Computed values

| Crystal | System | Method | Remark | Result |
|---|---|---|---|---|
| amorphous In-Zn oxide (In:Zn = 1:5) | Zn atom (bonded to 4 O; 3.44 Å from the defect) at an O vacancy holding two H (charge 0; as two H on metals; the missing O was bonded to 4 Zn; nearest metals Zn at 1.7 Å, Zn at 2.0 Å, Zn at 2.1 Å, Zn at 2.6 Å and In at 3.1 Å) | LAK on r²SCAN geometries | such values missed their lab check; a learned potential made the glass | nuclear quadrupole coupling constant C_Q of ⁶⁷Zn 15.1 MHz |
| non-crystalline Ga-Zn oxide of metal composition Ga:Zn = 1:5 | Zn atom (bonded to 4 O; 1.80 Å from the defect) at an O vacancy (charge +2; the missing O was bonded to 1 Ga and 3 Zn; nearest metals Zn at 1.8 Å, Zn at 2.1 Å, Zn at 2.3 Å, Ga at 2.5 Å and Zn at 3.2 Å) | HSE06 on r²SCAN geometries | such values missed their lab check; a learned potential made the glass | nuclear quadrupole coupling constant C_Q of ⁶⁷Zn 19.4 MHz |
| non-crystalline Ga-Zn oxide of metal composition Ga:Zn = 1:2 | Zn atom (bonded to 4 O; 3.89 Å from the defect) at an O vacancy (charge +2; the missing O was bonded to 1 Ga and 2 Zn; nearest metals Zn at 2.3 Å, Zn at 2.6 Å, Ga at 2.9 Å, Zn at 3.1 Å and Zn at 3.1 Å) | LAK on r²SCAN geometries | such values missed their lab check; a learned potential made the glass | nuclear quadrupole coupling constant C_Q of ⁶⁷Zn -24.5 MHz |
| amorphous phase of In-Ga-Zn-O with 2:1:3 cation stoichiometry | Zn atom (bonded to 3 O; 3.08 Å from the defect) at interstitial H (charge +1; as a hydroxyl; nearest metals Zn at 2.4 Å, Zn at 2.4 Å, In at 2.5 Å, In at 2.6 Å and In at 2.7 Å) | r2SCAN | such values missed their lab check; a learned potential made the glass | nuclear quadrupole coupling constant C_Q of ⁶⁷Zn 48.1 MHz; quadrupolar asymmetry parameter ηQ 0.48 |
| amorphous phase of In-Ga-Zn-O with 1:3:6 cation stoichiometry | Zn atom (bonded to 4 O; to 5 O without the defect; 2.52 Å from the defect) at an O vacancy (charge +2; the missing O was bonded to 2 Ga and 1 Zn; nearest metals Ga at 2.0 Å, Zn at 2.5 Å, Zn at 3.1 Å, Ga at 3.2 Å and Zn at 3.4 Å) | LAK on r²SCAN geometries | such values missed their lab check; a learned potential made the glass; includes a lasting rearrangement of the glass; the sign means little, as η is near 1 | nuclear quadrupole coupling constant C_Q of ⁶⁷Zn -18.2 MHz |
| amorphous Ga-Zn oxide (Ga:Zn = 1:1) | Zn atom (bonded to 3 O at 1.84 to 1.97 Å), defect-free, quenched sample 3 | r²SCAN with semicore states | such values missed their lab check; a learned potential made the glass | nuclear quadrupole coupling constant C_Q of ⁶⁷Zn 50.0 MHz |
| non-crystalline In-Zn oxide of metal composition In:Zn = 1:2 | Zn atom (bonded to 4 O; 3.92 Å from the defect) at an O vacancy holding one H (charge +1; as H on metal; the missing O was bonded to 4 Zn; nearest metals Zn at 1.9 Å, Zn at 1.9 Å, Zn at 2.0 Å, Zn at 2.5 Å and Zn at 3.5 Å) | HSE06 on r²SCAN geometries | such values missed their lab check; a learned potential made the glass | nuclear quadrupole coupling constant C_Q of ⁶⁷Zn 16.6 MHz |
| non-crystalline In-Zn oxide of metal composition In:Zn = 1:3 | Zn atom (bonded to 4 O; 3.90 Å from the defect) at an O vacancy holding two H (charge 0; as two H on metals; the missing O was bonded to 4 Zn; nearest metals Zn at 1.7 Å, Zn at 2.0 Å, Zn at 2.5 Å, Zn at 3.1 Å and Zn at 3.4 Å) | HSE06 on r²SCAN geometries | such values missed their lab check; a learned potential made the glass; includes a lasting rearrangement of the glass | nuclear quadrupole coupling constant C_Q of ⁶⁷Zn -24.9 MHz |
| non-crystalline Ga-Zn oxide of metal composition Ga:Zn = 2:1 | Zn atom (bonded to 4 O at 1.88 to 2.14 Å), sample 4, generated by quenching, no defect introduced | r²SCAN with semicore states | such values missed their lab check; a learned potential made the glass | nuclear quadrupole coupling constant C_Q of ⁶⁷Zn 30.4 MHz |
| amorphous In-Zn oxide (In:Zn = 1:1) | Zn atom (bonded to 4 O at 1.93 to 2.08 Å), defect-free, quenched sample 5 | r²SCAN with semicore states | such values missed their lab check; a learned potential made the glass | nuclear quadrupole coupling constant C_Q of ⁶⁷Zn -17.5 MHz |